Computed values

* Sm3SbO7 in Cmcm: r2SCAN meta-GGA volume 14.0 Å³/atom
* barium hexafluorophosphate (Ba(PF6)2) in P-4m2: r2SCAN+U ΔSCF, scaled to measurement est. first 4f-to-5d transition energy of Ce(III) in absorption 5.27 eV
* AlFe2Th in Pmma: r2SCAN meta-GGA ρ 8.47 g/cm3, signed distance to the hull of all other phases (positive above) 2 meV per atom, cohesive energy per atom 4.91 eV atom⁻¹, DOS(E_F) 0.58 per eV per atom
* CuHgAuSnTe3S in Cm, (001) surface: r2SCAN+rVV10 specific surface energy 0.14 J/m2
* PtTl3 in P6322: r2SCAN meta-GGA bulk modulus 45 GPa
* alpha-quartz germanium dioxide in P3121, gap: HSE06: the Bethe-Salpeter equation (on r2SCAN's bands) E_b^BSE (lowest singlet exciton) 0.706 eV, energy separation from S_1 to the first bright excitonic state 0.000 meV, energy spacing from the lowest singlet exciton (S_1) to the first nondark one 0.000 meV, total oscillator strength of the lowest bright exciton 0.23 per nm³, lowest bright exciton oscillator strength for optimally polarised light 0.4 per nm³, singlet–triplet energy gap ΔE_ST 269.1 meV
* chalcopyrite lithium indium telluride, (110) surface plane: r2SCAN meta-GGA r2SCAN-calculated energy of nondissociative adsorption of CH4 -0.12 eV
* Ti3Zr in P63/mmc, (21-30) surface plane: DFT (PBEsol) vacuum work function 3.48 eV
* Al16Ge8Mg7N32Sr in I-42m: r2SCANh calculated band gap 4.25 eV
* C15 LaNi2: r2SCAN meta-GGA total magnetic moment per atom 0.00 μ_B/atom
* Ba4Nb3O10 in I4/mmm: r2SCAN meta-GGA elongation of the Wulff shape 1, equilibrium crystal shape (ECS) flatness 2.24, Wulff area ratio A_{hkl}/A_total for the dominant form 54 %, average surface energy of the equilibrium crystal shape 0.816 J/m2, E_f of a 5 nm nanoparticle -2.969 eV atom⁻¹, equilibrium crystal shape (ECS) sphericity Ψ 0.80
* HgO6Sb2 in P-31m, V(O)^{0} defect, oxygen chemical potential at its upper limit: r2SCAN meta-GGA formation energy 3.34 eV
* Ba2O6TeZn in R-3m: r2SCAN meta-GGA ΔE_f -2.22 eV atom⁻¹
* CoMoP in Pnma, (112) surface plane: r2SCAN meta-GGA vacuum work function 4.60 eV
* Bi5O12Ru2 in C2/m: r2SCAN meta-GGA max. atomic moment 1.24 μ_B, μ_0M 0.00 T, energetic preference for ferromagnetism over the lowest-lying alternative ordering -76 meV per magnetic atom
* Zr4NbC5 in R-3m, neutral C vacancy: r2SCAN meta-GGA total magnetic moment change ΔM upon vacancy formation 0.00 μ_B
* MnO4Tl3 in P63, transition: Curie: HSE06 fit to orders mean-field T_C from exchange constants fitted to HSE06 energies of magnetic configurations 3 K, HSE06 Weiss constant from a fit to ordered spin states 3 K
* PbZnSiO4 in Pna21: HSE06 hybrid DFT calculated band gap 4.28 eV
* body-centered cubic tungsten, dilute Nb dopant: r2SCAN meta-GGA W-site substitutional solution enthalpy of Nb -0.34 eV, enthalpy of solution of Nb substituting for W at the solubility limit -0.04 eV, relaxation volume of Nb on the W site 1.7 Å³
* Ca3Ni8In4 in P63mc: r2SCAN+rVV10 shear elastic modulus 39 GPa, Young's modulus (Y) 104 GPa
* Cr3Si-type Mo3Sn: r2SCAN meta-GGA ρ 10.22 g/cm3, signed distance to the hull of all other phases (positive above) 55 meV per atom, cohesive energy per atom 4.98 eV atom⁻¹, DOS(E_F) 0.55 per eV per atom
* D022 Ni3Ta in I4/mmm: r2SCAN+rVV10 ρ 12.46 g/cm3, signed distance to the hull of all other phases (positive above) -74 meV per atom, cohesive energy per atom 6.11 eV atom⁻¹, DOS(E_F) 0.36 per eV per atom
* T2-Al2C2Mg: a search for surface states (r2SCAN) calculated energy depth to which empty surface states extend into the bandgap 0.04 eV, calculated extent of occupied surface states into the band gap 0.00 eV, calculated portion of the bandgap spanned by surface states 0.04 eV
* Ag7Br48Cs16Nd8Sr in Fm-3m: HSEsol (remark: 4f levels left out) calculated band gap 0.00 eV
* Pd3Rh in I4/mmm: r2SCAN meta-GGA total magnetic moment per atom 0.65 μ_B/atom
* O12TeY6 in R-3: r2SCAN meta-GGA hydrogenic donor ionization energy E_D 98.3 meV, effective donor Bohr radius a_D 5.38 Å, total (electronic + ionic) dielectric constant ε_0 for screening of a point charge 14.0
* Ga4O8Sn in C2/m: r2SCAN meta-GGA ε_∞ (r2SCAN) 3.64
* dicobalt nitride (Co2N) in Pnnm, dilute Li dopant: r2SCAN meta-GGA Co-site substitutional solution enthalpy of Li -1.52 eV, enthalpy of solution of Li substituting for Co at the solubility limit -0.68 eV, relaxation volume of Li on the Co site 0.1 Å³
* Al2NSc4 in I4/mmm: r2SCAN+rVV10 calculated band gap 0.00 eV
* CdAlAsSe in Pmn21: r2SCAN meta-GGA volume 25.4 Å³/atom
* MnCoGe4 in I4/m: r2SCAN meta-GGA shear elastic modulus 60 GPa, Young's modulus (Y) 150 GPa
* Li4PdSn in P3m1, (01-11) surface plane: r2SCAN meta-GGA specific surface energy 0.68 J/m2